Computed values

We ran r2SCAN on HSE06 geometries on S on O's site next to Si on Hf's site in monoclinic HfO2 (space group P21/c) (charge -1, spin 1/2, on the O site with 4 Hf at a mean 2.20 Å, about C1 symmetry, nucleus: O with 1 Si at 1.70 Å and 2 Hf at 2.12 to 2.13 Å, 1.7 Å from the atom with the most spin) (remark: this charge is never the stable one; in a test radical the isotropic part was over 25% off the all-electron value) and found that its isotropic ¹⁷O hyperfine constant A_iso is -57.3 MHz and its anisotropic ¹⁷O hyperfine coupling constant b (A∥ = a + 2b) is -6.75 MHz.
We ran DD-PBE0 on HSE06 geometries on the F_{O}–Hf_{Al} center in sapphire (Al2O3) (charge -1, spin 1/2, about C1 symmetry, nucleus: O with 4 Al at 1.87 to 2.01 Å, 3.32 Å from the atom with the most spin) and found that its isotropic ¹⁷O hyperfine constant A_iso is -45.4 MHz, its anisotropic ¹⁷O hyperfine coupling constant b (A∥ = a + 2b) is -6.15 MHz, its eQV_zz/h at the ¹⁷O nucleus is 2.52 MHz and its integrated spin magnetization in the atom's Voronoi volume is 0.062 electrons.
When the point defect Se_{O} in baddeleyite (O2Zr) (charge +3, spin 1/2, on the O site with 3 Zr at a mean 2.09 Å, about C1 symmetry, nucleus: O with 4 Zr at 2.11 to 2.33 Å, 3.07 Å from the atom with the most spin) is calculated with r2SCAN on HSE06 geometries (remark: this charge is never the stable one; in a test radical the isotropic part was over 25% off the all-electron value), the isotropic ¹⁷O hyperfine constant A_iso is -5.57 MHz and the anisotropic ¹⁷O hyperfine coupling constant b (A∥ = a + 2b) is -2.52 MHz.
We ran hybrid DFT (HSE06) on the F_{O}–Ta_{Hf} center in ordered Hf0.5Zr0.5O2 (space group Pc) (polar orthorhombic phase, Hf and Zr in alternate (001) planes, charge -1, spin 1/2, on the O site with 2 Hf and 2 Zr at a mean 2.19 Å, about C1 symmetry, nucleus: O with 1 Ta at 2.09 Å, 2 Zr at 2.09 to 2.10 Å and 1 Hf at 2.48 Å, 2.09 Å from the atom with the most spin) (remark: this charge is never the stable one) and found that its isotropic ¹⁷O hyperfine constant A_iso is -1.40 MHz, its anisotropic ¹⁷O hyperfine coupling constant b (A∥ = a + 2b) is -5.69 MHz, its eQV_zz/h at the ¹⁷O nucleus is -1.89 MHz, its quadrupole asymmetry parameter is 0.75, its integrated spin magnetization in the atom's Voronoi volume is 0.058 electrons and its l = 1 component of the spin population in the atom's PAW sphere is 0.017 electrons.